First-principles data

ordered Na0.5Li0.5C (No. 15) by PET-OMat-S (machine-learned potential) -> lowest Γ-point phonon frequency excluding acoustic modes (imaginary reported as negative) 83.92 1/cm